trigonal CdMgO₄Zn₂ in No. 156; PET-OMat-S+D3(BJ) (machine-learned potential); elastic constant C44 28.21 GPa; Poisson's ratio (Hill average) 0.374; longitudinal speed of sound in a polycrystal 5.514 km/s; transverse speed of sound in a polycrystal 2.470 km/s; elastic Debye temperature 351.7 K
rhombohedral I₆InNa₂Sc in No. 146; PET-OMat-S (machine-learned potential); elastic constant C44 6.23 GPa; Poisson's ratio (Hill average) 0.327; longitudinal speed of sound in a polycrystal 2.226 km/s; transverse speed of sound in a polycrystal 1.130 km/s; elastic Debye temperature 109.4 K
In4PAsSb2 in R3m; PBEsol; elastic constant C44 20.62 GPa; Poisson's ratio (Hill average) 0.302; Vickers hardness (empirical estimate) 3.412 GPa; longitudinal speed of sound in a polycrystal 3.813 km/s; transverse speed of sound in a polycrystal 2.029 km/s; elastic Debye temperature 215.8 K
tetragonal AsCa₄CsP₂ in No. 123; HSE06; elastic constant C44 -3.17 GPa
rhombohedral S₅SnSr₄ in No. 166; PET-MAD-S 1.6 (machine-learned potential); elastic constant C44 41.97 GPa; Poisson's ratio (Hill average) 0.234; longitudinal speed of sound in a polycrystal 5.009 km/s; transverse speed of sound in a polycrystal 2.953 km/s; elastic Debye temperature 323.9 K
Ti3PdAg2 in P4/mmm; PET-OMat-S (machine-learned potential); elastic constant C44 65.94 GPa; Poisson's ratio (Hill average) 0.342; longitudinal speed of sound in a polycrystal 4.620 km/s; transverse speed of sound in a polycrystal 2.263 km/s; elastic Debye temperature 296.1 K
NaBeSb in P-6m2; PET-OMAD-S (machine-learned potential); elastic constant C44 8.34 GPa; Poisson's ratio (Hill average) 0.233
tetragonal Co₂NiTa in No. 123; PET-OMat-S (machine-learned potential); elastic constant C44 151.7 GPa; Poisson's ratio (Hill average) 0.278; longitudinal speed of sound in a polycrystal 5.534 km/s; transverse speed of sound in a polycrystal 3.070 km/s; elastic Debye temperature 443.3 K
trigonal Be₂CdHgTe₄ in No. 156; PET-OMat-S (machine-learned potential); elastic constant C44 15.76 GPa; Poisson's ratio (Hill average) 0.307; longitudinal speed of sound in a polycrystal 3.328 km/s; transverse speed of sound in a polycrystal 1.755 km/s; elastic Debye temperature 189.5 K
trigonal C₆Si₅Ta in No. 156; PET-OMat-S (machine-learned potential) (remark: doubtful: the cell is unstable against strain in DFT); elastic constant C44 85.26 GPa; Poisson's ratio (Hill average) 0.236; longitudinal speed of sound in a polycrystal 8.751 km/s; transverse speed of sound in a polycrystal 5.145 km/s; elastic Debye temperature 760.7 K
CuInSn in P42/mmc; PET-MAD-S 1.6 (machine-learned potential); elastic constant C44 18.12 GPa; Poisson's ratio (Hill average) 0.345; longitudinal speed of sound in a polycrystal 3.449 km/s; transverse speed of sound in a polycrystal 1.678 km/s; elastic Debye temperature 201.9 K
trigonal AsGaSiTe in No. 156; rev-vdW-DF2; elastic constant C44 14.17 GPa; Poisson's ratio (Hill average) 0.231
K2GaH5 in P4/mmm; SevenNet-0 (machine-learned potential); elastic constant C44 13.71 GPa; Poisson's ratio (Hill average) 0.231; longitudinal speed of sound in a polycrystal 4.217 km/s; transverse speed of sound in a polycrystal 2.495 km/s; elastic Debye temperature 328.4 K
NaGaPbO4 in I-4; LDA (remark: doubtful: it relaxed to a cell whose proportions differ from the given one's by over 8%); elastic constant C44 10.72 GPa; Poisson's ratio (Hill average) 0.388; longitudinal speed of sound in a polycrystal 2.949 km/s; transverse speed of sound in a polycrystal 1.263 km/s; elastic Debye temperature 170.3 K
W3NbC2Si2 in P3m1; PET-OMat-S (machine-learned potential); elastic constant C44 154.4 GPa; Poisson's ratio (Hill average) 0.301; longitudinal speed of sound in a polycrystal 5.642 km/s; transverse speed of sound in a polycrystal 3.009 km/s; elastic Debye temperature 423.0 K
tetragonal DySc₄ in No. 139; MACE-MPA-0 (machine-learned potential); elastic constant C44 40.53 GPa; Poisson's ratio (Hill average) 0.274; longitudinal speed of sound in a polycrystal 4.360 km/s; transverse speed of sound in a polycrystal 2.432 km/s; elastic Debye temperature 272.2 K
hexagonal Cu₂Ga₂LuZr in No. 187; PET-MAD-S 1.6 (machine-learned potential); elastic constant C44 63.68 GPa; Poisson's ratio (Hill average) 0.265; longitudinal speed of sound in a polycrystal 4.483 km/s; transverse speed of sound in a polycrystal 2.534 km/s; elastic Debye temperature 324.9 K
trigonal As₄Cu₂Mg₂Sr₃ in No. 164; PET-OMat-S+D3(BJ) (machine-learned potential); elastic constant C44 42.12 GPa; Poisson's ratio (Hill average) 0.204; longitudinal speed of sound in a polycrystal 4.810 km/s; transverse speed of sound in a polycrystal 2.932 km/s; elastic Debye temperature 340.0 K
trigonal Cd₃S₄Se₂Sn₃ in No. 156; r2SCAN; elastic constant C44 34.02 GPa; Poisson's ratio (Hill average) 0.309; longitudinal speed of sound in a polycrystal 4.223 km/s; transverse speed of sound in a polycrystal 2.220 km/s; elastic Debye temperature 259.1 K
TiTaMo2 in F-43m; PBEsol; elastic constant C44 58.22 GPa; Drude plasma energy (mean over directions) 7.736 eV; resistivity times mean free path, ρλ (mean over directions) 5.094 10⁻¹⁶ Ω m²; Poisson's ratio (Hill average) 0.356; longitudinal speed of sound in a polycrystal 5.288 km/s; transverse speed of sound in a polycrystal 2.497 km/s
Cd2Hg2SeTe3 in R3m; PET-OMAD-S (machine-learned potential); elastic constant C44 10.95 GPa; Poisson's ratio (Hill average) 0.364; longitudinal speed of sound in a polycrystal 2.925 km/s; transverse speed of sound in a polycrystal 1.352 km/s; elastic Debye temperature 141.4 K
rhombohedral Pb₃Se₂Sn₂Te₃ in No. 160; PBEsol; elastic constant C44 48.01 GPa; Poisson's ratio (Hill average) 0.250; longitudinal speed of sound in a polycrystal 3.392 km/s; transverse speed of sound in a polycrystal 1.958 km/s; elastic Debye temperature 207.3 K
trigonal S₃SeZr₂ in No. 164; MACE-MPA-0+D3(BJ) (machine-learned potential); elastic constant C44 7.89 GPa; Poisson's ratio (Hill average) 0.252
tetragonal LaSi₄Sr in No. 119; PET-MAD-S 1.6 (machine-learned potential); elastic constant C44 44.07 GPa; Poisson's ratio (Hill average) 0.235; longitudinal speed of sound in a polycrystal 5.151 km/s; transverse speed of sound in a polycrystal 3.031 km/s; elastic Debye temperature 356.2 K
tetragonal BeS₂Zn in No. 115; PET-OMat-S (machine-learned potential); elastic constant C44 58.50 GPa; Poisson's ratio (Hill average) 0.260; longitudinal speed of sound in a polycrystal 6.484 km/s; transverse speed of sound in a polycrystal 3.692 km/s; elastic Debye temperature 473.4 K
rhombohedral CuF₆Mn in No. 148; CHGNet 0.3.0 (machine-learned potential) (remark: not the ground state); elastic constant C44 38.58 GPa; Poisson's ratio (Hill average) 0.204; longitudinal speed of sound in a polycrystal 4.200 km/s; transverse speed of sound in a polycrystal 2.562 km/s; elastic Debye temperature 364.2 K
cubic AlHfIrSr in No. 216; BEEF-vdW; elastic constant C44 20.76 GPa; median energy of the optical transitions 2.096 eV; Poisson's ratio (Hill average) 0.385; longitudinal speed of sound in a polycrystal 3.723 km/s; transverse speed of sound in a polycrystal 1.608 km/s; elastic Debye temperature 200.6 K
hexagonal Cu₂GaInTi₂ in No. 187; PET-OMAD-S (machine-learned potential); elastic constant C44 53.90 GPa; Poisson's ratio (Hill average) 0.291; longitudinal speed of sound in a polycrystal 5.073 km/s; transverse speed of sound in a polycrystal 2.754 km/s; elastic Debye temperature 370.0 K
tetragonal BeCu₂GeSe₄ in No. 121; PET-OMAD-S (machine-learned potential); elastic constant C44 47.31 GPa; highest zone-centre vibration of the computed cell 501.5 cm⁻¹; Poisson's ratio (Hill average) 0.294; longitudinal speed of sound in a polycrystal 4.593 km/s; transverse speed of sound in a polycrystal 2.480 km/s; elastic Debye temperature 303.9 K
rhombohedral AsGaO₃ in No. 160; PBEsol; elastic constant C44 8.24 GPa
trigonal CGe₄Sn in No. 156; PET-OMAD-S (machine-learned potential); elastic constant C44 31.21 GPa; Poisson's ratio (Hill average) 0.308; Vickers hardness (empirical estimate) 4.554 GPa; longitudinal speed of sound in a polycrystal 4.394 km/s; transverse speed of sound in a polycrystal 2.313 km/s; elastic Debye temperature 280.5 K
Mo2AlSb3 in P-4m2; MACE-MPA-0 (machine-learned potential) (remark: doubtful: the cell is unstable against strain in DFT); elastic constant C44 74.43 GPa; Poisson's ratio (Hill average) 0.334